the gas-phase dissociative ionization e⁻ + Ga(Me-amd) → Ga + Me-amd⁺ (rearranged) + 2 e⁻, Me-amd: N,N'-dimethylacetamidinato by r2SCAN-D4//ωB97X-D3(BJ) (remark: not checked against measurements) => 0 K thermochemical threshold energy 11.79 eV
the gas-phase ion-pair formation e⁻ + SnOBr → SnO⁺ + Br⁻ + e⁻ by PBE0-D3(BJ)//ωB97X-D3(BJ) (remark: not checked against measurements) => 0 K thermochemical threshold energy 7.76 eV
ZrCl + F⁺ + 2e⁻ channel in the electron ionization of gas-phase ZrFCl by PBE0-D3(BJ)//ωB97X-D3(BJ) (remark: not checked against measurements; a ground state's spin is unsure) => 0 K thermochemical threshold energy 24.08 eV
the gas-phase dissociative electron attachment e⁻ + TaCl5(NMe3) → TaCl5⁻ + NMe3 by B2GP-PLYP-D3(BJ)//ωB97X-D3(BJ) (remark: not checked against measurements) => 0 K thermochemical threshold energy -1.25 eV
CoF + O⁺ + 2e⁻ channel in the electron ionization of gas-phase CoOF by CCSD(T)//ωB97X-D3(BJ) (remark: not checked against measurements; some of this molecule's thresholds have a large triples correction; a ground state's spin is unsure) => 0 K thermochemical threshold energy 18.24 eV
gas-phase dissociative electron attachment e⁻ + GeH3(NHtBu) → GeH2(NHtBu) + H⁻ by B2GP-PLYP-D3(BJ)//ωB97X-D3(BJ) (remark: not checked against measurements) => 0 K thermochemical threshold energy 2.82 eV
gas-phase dissociative electron attachment e⁻ + Rh(EtCp)(CO)2 → Rh(EtCp)(CO)⁻ + CO by r2SCAN-D4//ωB97X-D3(BJ) (remark: not checked against measurements) => 0 K thermochemical threshold energy 0.99 eV
the gas-phase dissociative electron attachment e⁻ + SOBr → SBr + O⁻ by ωB97M-V//ωB97X-D3(BJ) (remark: not checked against measurements) => 0 K thermochemical threshold energy 3.17 eV
electron-impact cracking of AlFI2 gas to AlFI⁺ + I + 2e⁻ by r2SCAN-D4//ωB97X-D3(BJ) (remark: not checked against measurements) => 0 K thermochemical threshold energy 11.22 eV
the gas-phase ion-pair formation e⁻ + MoO2Cl(OH) → MoOCl(OH)⁺ + O⁻ + e⁻ by ωB97M-V//ωB97X-D3(BJ) (remark: not checked against measurements) => 0 K thermochemical threshold energy 13.24 eV
reaction P(O)H2(g) + e⁻ → P(O)H⁻(g) + H(g) by PBE0-D3(BJ)//ωB97X-D3(BJ) (remark: not checked against measurements) => 0 K thermochemical threshold energy 1.00 eV
reaction RuI2(CO)2(g) + e⁻ → RuI(CO)2⁺(g) + I⁻(g) + e⁻ by ωB97M-V//ωB97X-D3(BJ) (remark: not checked against measurements) => 0 K thermochemical threshold energy 7.32 eV
gas-phase dissociative electron attachment e⁻ + C6F12O → i-C3F7 + CF3CF2CO⁻, parent molecule: perfluoro(2-methyl-3-pentanone) by r2SCAN-D4//ωB97X-D3(BJ) (remark: not checked against measurements) => 0 K thermochemical threshold energy 1.41 eV
gas-phase dissociative ionization e⁻ + Hf(MeCp)2Me → Hf(MeCp)Me⁺ + MeCp + 2 e⁻ by r2SCAN-D4//ωB97X-D3(BJ) (remark: not checked against measurements) => 0 K thermochemical threshold energy 10.40 eV
gas-phase dissociative electron attachment e⁻ + YCl2(OMe) → YCl(OMe) + Cl⁻ by r2SCAN-D4//ωB97X-D3(BJ) (remark: not checked against measurements) => 0 K thermochemical threshold energy 1.72 eV
gas-phase dissociative ionization e⁻ + SnH2(NMe2)2 → SnH(NMe2)2 + H⁺ + 2 e⁻ by PBE0-D3(BJ)//ωB97X-D3(BJ) (remark: not checked against measurements) => 0 K thermochemical threshold energy 16.43 eV
gas-phase dissociative ionization e⁻ + Mo(acac)2 → Mo(acac)⁺ + acac + 2 e⁻, acac: acetylacetonato by r2SCAN-D4//ωB97X-D3(BJ) (remark: not checked against measurements) => 0 K thermochemical threshold energy 10.78 eV
gas-phase dissociative ionization e⁻ + InH3(NHMe2) → InH3 + HNMe2⁺ + 2 e⁻ by CCSD(T)//ωB97X-D3(BJ) (remark: not checked against measurements) => 0 K thermochemical threshold energy 9.25 eV
reaction InH(OH)2(g) + e⁻ → InH(OH)⁻(g) + OH(g) by ωB97M-V//ωB97X-D3(BJ) (remark: not checked against measurements) => 0 K thermochemical threshold energy 2.03 eV
the gas-phase dissociative electron attachment e⁻ + SnH2Me2 → SnH2Me⁻ + CH3 by B2GP-PLYP-D3(BJ)//ωB97X-D3(BJ) (remark: not checked against measurements) => 0 K thermochemical threshold energy 1.22 eV
electron-impact cracking of MnO2F gas to MnO2⁺ + F + 2e⁻ by CCSD(T)//ωB97X-D3(BJ) (remark: not checked against measurements; some of this molecule's thresholds have a large triples correction; a ground state's spin is unsure; spin-contaminated) => 0 K thermochemical threshold energy 14.62 eV
the gas-phase dissociative ionization e⁻ + SeO3 → SeO2⁺ + O + 2 e⁻ by r2SCAN-D4//ωB97X-D3(BJ) (remark: not checked against measurements) => 0 K thermochemical threshold energy 13.71 eV
gas-phase reaction e + Mo(C6H6) → C6H6⁺ + Mo + 2e by r2SCAN-D4//ωB97X-D3(BJ) (remark: not checked against measurements) => 0 K thermochemical threshold energy 9.71 eV
gas-phase dissociative ionization e⁻ + SiH3(tBu) → SiH3 + tBu⁺ + 2 e⁻ by B2GP-PLYP-D3(BJ)//ωB97X-D3(BJ) (remark: not checked against measurements) => 0 K thermochemical threshold energy 10.00 eV